Computed values

formula & symmetry & system & theory & remark & result \\
\hline
gaseous OsMe & - & name: methylosmium & CCSD(T)//ωB97X-D3(BJ) & not checked against measurements; a ground state's spin is unsure & EA_ad 1.11 eV; vertical electron detachment energy of the anion 1.15 eV \\
amorphous 2:1:2 indium-gallium-zinc oxide & - & In atom (bonded to 6 O and 1 H; to 6 O without the defect; 1.94 Å from the defect) at interstitial H (charge -1; as H on metal; nearest metals Ga at 1.7 Å, In at 1.9 Å, In at 3.0 Å, Ga at 3.0 Å and In at 3.2 Å) & r2SCAN & such values missed their lab check, which had only other elements; a learned potential made the glass; usually not the lowest form at this charge & ¹¹⁵In quadrupolar coupling constant C_Q 139 MHz; EFG asymmetry parameter η 0.31 \\
nitrided SiO$_2$ layer on Si(001) & - & Si dangling bond (backed by three Si, a model of the Pb1 centre) with added H near the interface, at a depth of 0.6 Å in the Si from interface 2 & r2SCAN & one site in one model; shallow levels aren't counted; a lower structure may be missing & equilibrium charge state for any Fermi level position in the Si gap 0.00 e \\
2H-aluminium nitride & - & Ru diffusing interstitially, path: the lowest for long-range travel within one plane, charge +2 & PBEsol & a rival form or path lies close; not checked against measurements & pressure derivative of the migration barrier, dE_m/dP 6.4 Å³; ∂E$_m$/∂ε$_{biax}$ in the (001) plane, tensile strain positive 45 meV/%; min. dE_m/dε over orientations (uniaxial stress ∥ [100], tensile ε > 0) -53 meV/%; (∂E$_m$/∂ε)_max over orientations, uniaxial stress along [100], tension positive 57 meV/% \\
EtI adsorbed on Si(100)-(2×1), with one H on each dimer atom & - & adsorbed as the whole molecule, 0.85 per square nanometre & r²SCAN+rVV10 & - & deformation energy of the surface 0.01 eV; distortion energy of the adsorbate, E$_{dist}$,ads 0.00 eV; interaction energy between the distorted adsorbate and distorted surface -0.31 eV; E$_{ads}$,nl (nonlocal dispersion part of the adsorption energy) -0.23 eV \\
splitting of Mo(CO)2(NO)* into co-products Mo(CO)(NO)* and CO* on the (111) face of molybdenum & - & - & rev-vdW-DF2 & further bonds break past the saddle & Mo-C separation at the saddle point for the dissociating bond 2.60 Å; TS imaginary mode frequency with a frozen slab (absolute value) 39 1/cm; net adsorbate charge at the transition state from Bader analysis -2.60 e; ZPE correction to the forward barrier -0.01 eV \\
an O vacancy near the interface of amorphous SiO2 on amorphous InGaZnO4 & - & 3.1 Å into the amorphous InGaZnO4 from interface 2, total charge +2, reaction: H in the O vacancy + H on a nearby anion → the vacancy + H2 & r²SCAN + harmonic transition-state theory & one path at one site in one model; the H2 is bound to the site; the reactants have a lower arrangement; only H's modes are counted, with one too many at the saddle; no tunnelling; not checked against measurements & H/D KIE for the forward step at 125 °C 1.5; H/D KIE for the forward step at 400 °C 1.2 \\
amorphous Al2O3 with 7.2 OH per nm² & - & pyrrole adsorbed, 1.11 nm² cell & r²SCAN+rVV10 & includes a surface proton's move; one patch of a glass that a learned potential made; the slab has a lower form & nearest-neighbour distance from the molecule's H to surface O 1.87 Å; sum of the Bader net atomic charges over the adsorbed molecule 0.02 e \\
gas-phase reaction WI6 → WI5 + I & - & - & a collision-limit estimate on PBE0-D3(BJ) & not checked against measurements & log10 of the upper-bound first-order rate constant (s⁻¹) in the high-pressure limit at 200 °C 11.0; log10 of the upper-bound first-order rate constant (s⁻¹) in the high-pressure limit at 300 °C 12.3; log10 of the upper-bound first-order rate constant (s⁻¹) in the high-pressure limit at 400 °C 13.1 \\
SiH$_3$ on Si-terminated CoSi$_2$(111) with 1.8 preadsorbed PF$_3$ per nm² & - & lateral cell area: 1.12 nm² & optB88-vdW//rev-vdW-DF2 & the same calculation in rev-vdW-DF2 missed its lab check on clean surfaces & ΔE$_f$ [SiH$_4$(g)/H$_2$(g) reference] -0.75 eV; change in adsorption energy relative to the clean surface (positive = weaker binding) 0.06 eV \\
a-InGaZnO$_4$ & - & O atom (bonded to 1 In, 1 Ga and 1 Zn; 3.04 Å from the defect) at interstitial H (charge -1; as a hydroxyl; nearest metals Zn at 2.3 Å, Ga at 2.5 Å, Zn at 2.8 Å, Ga at 2.9 Å and Ga at 3.2 Å) & r2SCAN & such values missed their lab check; a learned potential made the glass; it may ionize in a larger cell; metals trap two of the electrons, and in HSE06 such forms are almost never as stable as charge +1; includes a lasting rearrangement of the glass & ¹⁷O QCC (C_Q) 5.39 MHz; EFG asymmetry parameter η 0.48 \\
Sn-site Si in free-standing 1T-SnSe$_2$ single layer & - & - & HSE06 & such values missed their lab check & charge-state transition level (0/+2) referenced to the VBM 0.19 eV; charge-state transition level (0/+2) under the CBM 1.33 eV; ε(+2/0) vs. vacuum -6.39 eV \\
3C polytype of SiC (F-43m) in which aluminum substitutes for 0.926% of the carbon atoms (4.5×10²⁰ dopants per cm³) & - & neutral dopants on a regular lattice, r2SCAN cell of the dopant-free crystal, SOC off & LAK on r²SCAN geometries & not checked against measurements & majority-spin VB edge shift (doped − undoped), lowest split level -0.072 eV; spectral weight (SW) of the lowest-energy majority-spin level arising from VBM splitting 88 %; majority-spin VB edge shift (doped − undoped), second-lowest split level 0.978 eV; share of the valence-band-edge spectral weight in its second-lowest split component (majority spin) 9 % \\
hydroxylated monoclinic ZrO$_2$(001) surface bearing 7.5 bridging OH/nm² & - & etch step *Zr + *OH + HF(g) → *Zr-F + H2O(g) (HF turning OH into H2O), A = 1.07 nm² per surface cell & RPBE//r²SCAN+rVV10 & not checked against measurements; a better way to the gas may need less & desorption energy of the product molecule -0.08 eV \\
t-hafnium(IV) oxide & - & interstitial Na atom (Na$_\text{i}$) & HSE06 & the carriers may be the host's own; a lower state may be missing; a further charge may be stable; this method missed its lab check & only stable charge state q 1 e \\
bixbyite diindium trioxide & Ia$\bar{3}$, No. 206 & W-on-In substitution (W$_\text{In}$), In(C2) site, q = +3, without phonon-carrier scattering, n$_{def}$ = 1e20 cm⁻³ & r²SCAN + T-matrix and Boltzmann transport & this method missed its lab check on dopants that give free carriers; the defect's scattering is probably a little low & average phonon-defect relaxation rate 1/τ at 0.5 THz, force-constant change only 0.069 ns⁻¹; average phonon-defect relaxation rate 1/τ at 1 THz, force-constant change only 1.0 ns⁻¹; average phonon-defect relaxation rate 1/τ at 1.5 THz, force-constant change only 5.0 ns⁻¹; average phonon-defect relaxation rate 1/τ at 2 THz, force-constant change only 18 ns⁻¹; average phonon-defect relaxation rate 1/τ at 3 THz, force-constant change only 110 ns⁻¹; average phonon-defect relaxation rate 1/τ at 4 THz, force-constant change only 110 ns⁻¹ \\
uncovered W(110) vs. NH$_2$/NH-terminated amorphous Si$_3$N$_4$ (4.3 and 4.3 per nm² respectively) & - & initial uptake of HfCl4 after the inhibitor diethyl disulfide (100 Pa; a full layer wherever it stays), partial pressure of the precursor: 10 Pa & transition-state theory on optB88-vdW//r²SCAN+rVV10 (no better than guessing on published processes) & r2SCAN+rVV10 missed its lab check on sticking probabilities; first steps on ideal surfaces, not a film's selectivity; one patch of a glass that a learned potential made; the limits are for a further step that takes 1 s or no time; the slab has a lower form; this approach missed its lab check on selectivity; uptake on Si3N4 may be too high; uptake on W(110) is rough & lower limit of log_10[R$_{uptake}$(W(110))/R$_{uptake}$(Si$_3$N$_4$)] at 150 °C -13.7; lower limit of log_10[R$_{uptake}$(W(110))/R$_{uptake}$(Si$_3$N$_4$)] at 250 °C -14.5; lower limit of log_10[R$_{uptake}$(W(110))/R$_{uptake}$(Si$_3$N$_4$)] at 350 °C -15.1; upper limit of log10(R_W(110)/R_Si$_3$N$_4$) for uptake at 150 °C -3.5; upper limit of log10(R_W(110)/R_Si$_3$N$_4$) for uptake at 250 °C -3.7; upper limit of log10(R_W(110)/R_Si$_3$N$_4$) for uptake at 350 °C -3.8 \\
V_O near the Al$_2$O$_3$/In$_{0.5}$Ga$_{0.5}$As(001) interface (As-terminated In$_{0.5}$Ga$_{0.5}$As) & - & 3.6 Å into the amorphous Al2O3 from interface 1, the upper As-terminated (001) face of In0.5Ga0.5As against Al2O3, at a site bonded to 3 Al, Fermi level at the VBM of In0.5Ga0.5As, against O2 molecules & r2SCAN & one site in one model; not checked against measurements & E$_f$ (q = 0) 6.87 eV \\
Rh(N$_2$)⁺ + CO dissociation channel of isolated Rh(CO)(N$_2$)⁺ & - & - & ωB97M-V//ωB97X-D3(BJ) & not checked against measurements; unsure, as CCSD(T) disagrees & dissociation energy at 0 K 1.58 eV \\
gas-phase reaction HCl + SiF(OSiH3)3 → HF + SiCl(OSiH3)3 & - & second reactant: a molecular model of a fluoride; surface modeled: silica & transition-state theory with Eckart tunneling on PBE0-D3(BJ)//ωB97X-D3(BJ) & not checked against measurements & log10 of the high-pressure-limit rate constant (cm³ molecule⁻¹ s⁻¹) at 100 °C -35.7; log10 of the high-pressure-limit rate constant (cm³ molecule⁻¹ s⁻¹) at 200 °C -31.0; log10 of the high-pressure-limit rate constant (cm³ molecule⁻¹ s⁻¹) at 300 °C -27.9; log10 of the high-pressure-limit rate constant (cm³ molecule⁻¹ s⁻¹) at 400 °C -25.7 \\
initially unpassivated nickel (100) surface with nitrogen adsorbed to an areal density of 16.7 atoms/nm² & - & reaction NH3(g) → N(surface) + 3/2 H2(g), A = 0.96 nm² per surface cell & rev-vdW-DF2//r²SCAN+rVV10 & r2SCAN+rVV10 missed its lab check; a rebuilt layer, which a real surface needn't reach; its electronic state is in doubt & average ΔE of reaction over the coverage range from zero to the present coverage 0.48 eV \\
Sn-site Zn in free-standing SnO single layer & - & - & r²SCAN+rVV10 & not checked against measurements & formation energy when neutral (from hcp Zn and α-Sn) 0.33 eV \\
electron-impact cracking of RuF4 gas to RuF3⁺ + F + 2e⁻ & - & - & PBE0-D3(BJ)//ωB97X-D3(BJ) & not checked against measurements; a ground state's spin is unsure & thermodynamic threshold energy at 0 K 14.06 eV \\
Cu (111), bare & - & (diisopropylamino)silane adsorbed on a full inhibitor layer of aniline (bound by aniline → C6H6N* + ½ H2; 5.4 per nm²), slab cell with a surface area of 1.48 nm² & r²SCAN+rVV10 & - & shortest H···H distance between the molecule and an inhibitor 2.24 Å; Si height of the precursor above the pristine layer's top heavy atom 6.0 Å; sum of the Bader net atomic charges over the adsorbed molecule 0.00 e \\